First-principles data

Crystal & Space group & Case & Functional & Remark & Result \\
\hline
InGaO3 & Cm & -2% uniaxial strain along [010] & HSEsol & doubtful: it includes the strain energy of another functional's geometry & strain energy per atom 0.102 meV per atom \\
orthorhombic ZnGa$_4$ intermetallic & No. 68 & - & PET-OMat-S (machine-learned potential) & - & G$_H$ 10.41 GPa; Hill-averaged Young's modulus 29.17 GPa; Γ-point frequency of the computational cell's topmost phonon branch 185.2 cm⁻¹; polycrystalline Poisson's ratio ν (Hill average) 0.401; polycrystalline P-wave velocity 3.243 km/s; transverse sound velocity v$_t$ of the polycrystalline aggregate 1.317 km/s \\
O3-CoNaO$_2$ & - & -1.5% uniaxial strain along [0001] & DFT (PBEsol) & - & minimum optical phonon frequency ω$_{min}$ at the Γ point (imaginary modes negative) 207.3 cm⁻¹ \\
hexagonal Hf$_2$GeO$_3$ & No. 187 & - & DFT (PBEsol) & - & density of states within about 0.2 eV of the Fermi energy 0.590 states/eV per atom \\